DFT results

## HfZrO (P3m1, #156), +3.6% shear strain between [0001] and [1-100]
DFT (PBEsol) results
electron-phonon coupling strength λ: 0.353
conduction-electron mean free path at 300 K: 7.209 nm